Simulation summary

compound, space group, functional, result
SnGeOF2, C2/m, r²SCAN+rVV10 and r²SCAN, electron-polaron mass m_pol 3.0 mₑ
SrCuPS4, I-4, r²SCAN+rVV10 and r²SCAN, electron-polaron mass m_pol 6.3 mₑ
NbRhO4, I4_1md, DFT-r2SCAN, electron-polaron mass m_pol 5.1 mₑ
Sc2O3, R-3c, DFT-r2SCAN, electron-polaron mass m_pol 5.3 mₑ
Ca2HfZrO6, P21/c, DFT-r2SCAN, electron-polaron mass m_pol 1.9 mₑ
Al2ScCON, R-3m, DFT-r2SCAN, electron-polaron mass m_pol 2.5 mₑ
NiNaIO6, P312, DFT-r2SCAN, electron-polaron mass m_pol 7.9 mₑ; polaron mass for holes 13 mₑ
La3AsO3, C2/m, DFT-r2SCAN, electron-polaron mass m_pol 2.0 mₑ
Co2MgS4, Fd-3m, DFT-r2SCAN, electron-polaron mass m_pol 0.84 mₑ; polaron mass for holes 2.7 mₑ
Ba4MgC4N8F2, P2_1/c, DFT-r2SCAN, electron-polaron mass m_pol 6.9 mₑ
BeP2N4, R-3, DFT-r2SCAN, electron-polaron mass m_pol 1.5 mₑ; polaron mass for holes 1.7 mₑ
PdMgTeO6, P-31c, DFT-r2SCAN, electron-polaron mass m_pol 5.2 mₑ; polaron mass for holes 9.8 mₑ
SnI2O6F2, P21, r²SCAN+rVV10 and r²SCAN, electron-polaron mass m_pol 2.9 mₑ
α-V2O5, Pmmn, r²SCAN+rVV10 and r²SCAN, electron-polaron mass m_pol 6.1 mₑ; polaron mass for holes 6.8 mₑ
PtN2, Pa-3, DFT-r2SCAN, electron-polaron mass m_pol 0.71 mₑ
PdSe2O5, C2/c, r²SCAN+rVV10 and r²SCAN, electron-polaron mass m_pol 5.0 mₑ
Bi4GeTe6S, P-3m1, r²SCAN+rVV10 and r²SCAN, electron-polaron mass m_pol 0.38 mₑ
Sm2OS2, P2_1/c, DFT-r2SCAN, electron-polaron mass m_pol 4.2 mₑ; polaron mass for holes 1.7 mₑ
Mo4Y2O15, P2_1/c, DFT-r2SCAN, electron-polaron mass m_pol 14 mₑ
SrScSi4N7, P63mc, DFT-r2SCAN, electron-polaron mass m_pol 1.8 mₑ; polaron mass for holes 5.0 mₑ
AlGaSb2, I-42d, r²SCAN+rVV10 and r²SCAN, electron-polaron mass m_pol 0.16 mₑ; polaron mass for holes 0.33 mₑ
TiSr2O4, P2_1/c, DFT-r2SCAN, electron-polaron mass m_pol 3.3 mₑ
CrCu2S4, I-42m, r²SCAN+rVV10 and r²SCAN, electron-polaron mass m_pol 2.0 mₑ
Sc2CuAgO4, P-6m2, DFT-r2SCAN, electron-polaron mass m_pol 1.5 mₑ
BaHo2ZnO5, Pnma, DFT-r2SCAN, electron-polaron mass m_pol 1.6 mₑ
Ge3TeSe2, P3m1, r²SCAN+rVV10 and r²SCAN, electron-polaron mass m_pol 0.23 mₑ
Ti3O3N2, Cm, DFT-r2SCAN, electron-polaron mass m_pol 1.6 mₑ
Tb2Te4O11, C2/c, DFT-r2SCAN, electron-polaron mass m_pol 5.4 mₑ; polaron mass for holes 6.6 mₑ
Y4N2Te2S, C2/m, DFT-r2SCAN, electron-polaron mass m_pol 0.96 mₑ
PtLi2O3, C2/m, DFT-r2SCAN, electron-polaron mass m_pol 2.6 mₑ
NbYO4, P2/c, DFT-r2SCAN, electron-polaron mass m_pol 5.1 mₑ; polaron mass for holes 4.9 mₑ
HfOS, P2_13, DFT-r2SCAN, electron-polaron mass m_pol 1.7 mₑ